Crystal, Symmetry, Case, Method, HSE06-BTE average phonon linewidth normalized by frequency at room temperature with mass substitution on one element [%], off-diagonal share of the phonon thermal conductivity at room temperature in an HSE06 BTE calculation with the mass of one atomic species changed [%], "Γ_4ph/Γ_total of heat-carrying modes (300 K, BTE, HSE06, modified mass for one element) [%]", "50% heat accumulation mean free path Λ50 at room temperature from the Boltzmann transport equation (HSE06, mass substitution on one element) [nm]"
Mn₂CrSbO₆, No. 146, "temperature: 300, mass of: O, mass: 64.0", "Boltzmann equation in the hybrid HSE06, with O's mass set to 64", 1.33, 4.86, 8.0, 29.6